Computed values

Compound, Case, Functional, Remark, Result
supported Mo_5 cluster on bare m-HfO2(-111), not reacted with the substrate, DFT (PBEsol), the same calculation in r2SCAN+rVV10 missed its lab check, energy of the heaped or upright form less the flat-lying form -0.93 eV
gaseous Si2Cl6, 10 Pa in N2 diluent (100 Pa), unimolecular rate theory on PBE0-D3(BJ), the same calculation in ωB97M-V missed its lab check on main-group rates, "log10 of the total first-order rate constant for one-step unimolecular decomposition, in s⁻¹, at 100 °C -13.4; log10 of the total first-order rate constant for one-step unimolecular decomposition, in s⁻¹, at 200 °C -7.7; log10 of the total first-order rate constant for one-step unimolecular decomposition, in s⁻¹, at 300 °C -3.9; log10 of the total first-order rate constant for one-step unimolecular decomposition, in s⁻¹, at 400 °C -1.3; T at which k_uni,tot = 0.01 s⁻¹ (one-step decomposition) 370 °C"
the intermediate in the aqueous cleavage of the Si-N bond of Si(OH)3-NH2 (a cluster model of silicon nitride) by H3PO4, "4 further explicit waters, etchant at 1 mol/L, associative path; at this point: adduct", ωB97M-V/SMD//B3LYP-D4, -, Wiberg index of the scissile Si–N bond to the leaving group 0.43; charge of the central Si in Knizia's intrinsic atomic orbital scheme 1.86 e; IAO atomic charge on the departing N atom -0.77 e
"SiGe oxide etching by aqueous HF plus H3O⁺ (cluster Si(OH)3-OGe(OH)3, Si-O bond broken)", "3 additional explicit water molecules, 1 M preassociated etchant, associative pathway", r²SCAN-D4/SMD//B3LYP-D4, this method missed its lab check; the change with temperature is unreliable, log10 of the pseudo-first-order Eyring rate constant per bond in s⁻¹ at 80 °C and 1 mol/L preassociated etchant 3.5
Si–Si bond rupture in aqueous medium with NH3 as the etching species (silicon represented by the cluster Si(OH)3–SiH3), "3 additional explicit water molecules, 1 M etchant, associative mechanism", r²SCAN-D4/SMD//B3LYP-D4, this method missed its lab check, "ΔG(separated reactants → reactant complex) at 25 °C 4.0 kJ/mol; Gibbs free energy change at 25 °C from the separated reactants to transition state 1 (Si-N bond-forming step) 49.1 kJ/mol; free-energy difference at 25 °C (first intermediate, an adduct, minus separated reactants) 42.9 kJ/mol; free energy of the Si–Si cleavage transition state TS2 at 25 °C relative to the reactants at infinite separation 96.5 kJ/mol; ΔG of the second intermediate vs. separated reactants (bond broken, new group bound to the center, 25 °C) 70.9 kJ/mol; ΔG‡ for H transfer via TS3 measured from the separated reactants at 25 °C 67.2 kJ/mol"
gaseous HfMeF2, name: difluoro(methyl)hafnium, ωB97X-D3(BJ), -, r(Hf-C) 2.212 angstrom; Hf(center)–F(ligand) distance 1.916 angstrom; bond angle ∠(C–Hf–F) 116 deg; F-Hf-F bond angle 125 deg
oxidative addition PtCl2(CO)(g) + HCl(g) → PtHCl3(CO)(g), -, r²SCAN-D4//ωB97X-D3(BJ), the same calculation in ωB97M-V missed its lab check on transition metals' reaction enthalpies, enthalpy change of the reaction at 298 K -13.6 kJ/mol
Si-terminated hexagonal MoSi2(10-11) with adsorbed SiH2N(CH3)2, -, r²SCAN+rVV10//rev-vdW-DF2, "the same calculation in rev-vdW-DF2 missed its lab check; the surface itself rearranges; some starts fell apart, so it may be short-lived", "E_form using CH4, NH3, SiH4 and H2 gases as references 0.12 eV"
"N-doped GaAs (F-43m, 6.25% of As sites substituted, 1.4×10²¹ cm⁻³)", "neutral dopants arranged periodically, cell fixed to the undoped r2SCAN cell", DFT (r2SCAN), -, average linear lattice strain if the cell were allowed to relax -1.284 %; solute lattice expansion coefficient (linear strain per solute number density) -9.35 Å^3
single gas-phase pair of neutral Be and As atoms, "lowest-energy state found, with respect to the isolated atoms", scalar-relativistic MP2, not checked against measurements, interatomic potential at 0.8 Å 65.08 eV; interatomic potential at 0.9 Å 42.79 eV; interatomic potential at 1 Å 28.87 eV; interatomic potential at 1.1 Å 19.51 eV; interatomic potential at 1.2 Å 12.96 eV; interatomic potential at 1.3 Å 8.382 eV
HCO(a) → CO(a) + H(a) on Al3Sc(111)-Al/Sc, -, harmonic transition-state theory on r²SCAN+rVV10//rev-vdW-DF2, the same calculation in rev-vdW-DF2 missed its lab check on barriers, "log10 of the forward rate coefficient in s⁻¹ at 200 °C 4.8; log10 of the forward rate coefficient in s⁻¹ at 300 °C 6.6; log10 of the forward rate coefficient in s⁻¹ at 400 °C 7.8; log10 of the site-normalized backward rate constant in s⁻¹ at unit coverages, 300 °C 6.6"
"SiH4/In0.5Ga0.5As(110), clean surface", associative (non-dissociative) adsorption at 0.69 nm⁻², r²SCAN+rVV10, this method missed its lab check; the alloy is an ordered stand-in, "electronic adsorption energy ΔE_ads, exothermic negative -0.35 eV"